DFT results

In the lab, Bi2Te3 (R-3m) shows a formation enthalpy of -0.16 eV/atom (298 K). rev-vdW-DF2 predicts that rhombohedral Bi2Te3 (space group R-3m) has a formation energy per atom of -0.22 eV per atom.
PBEsol predicts that Bi1 In2 Te1 (space group P4/mmm, tetragonal) has a formation energy per atom of -0.13 eV per atom.
PBEsol predicts that Ge1 Nb1 Ru2 (space group Fm-3m, cubic) has a formation energy per atom of -0.29 eV per atom.
r2SCAN predicts that As1 Si1 V2 (space group P-6m2, hexagonal) has a formation energy per atom of -0.40 eV per atom.
r2SCAN gives Lu2 S4 Zn1 (space group P6<sub>3</sub>mc, hexagonal) a formation energy per atom of -1.92 eV per atom.
PBEsol predicts that Ba5 Tl3 (space group P6<sub>3</sub>/mcm, hexagonal) has a formation energy per atom of -0.32 eV per atom.
r2SCAN gives Rb4Pt3S5 (space group R-3) a formation energy per atom of -0.96 eV per atom.
r²SCAN+rVV10 predicts that Cs2 Sn1 Te4 Zn1 (space group Cc, monoclinic) has a formation energy per atom of -0.80 eV per atom.
r²SCAN+rVV10 predicts that As1 Ir1 Sb1 (space group P2<sub>1</sub>/c, monoclinic) has a formation energy per atom of -0.52 eV per atom.
PBEsol gives NaTlS (space group Pnma) a formation energy per atom of -0.66 eV per atom.
r2SCAN predicts that Sc<sub>2</sub>AlC MAX phase has a formation energy per atom of -0.52 eV per atom.
r2SCAN gives Mo2 Sn1 Ta1 (space group P4<sub>2</sub>/mmc, tetragonal) a formation energy per atom of -0.03 eV per atom.